Computed values

Crystal & Symmetry & Functional & n & Linear birefringence \\
\hline
CsV3O6(SeO3)(TeO3) & P6_3, No. 173 & r2SCAN, of the electrons alone, at long wavelengths & 2.100 & 0.227 \\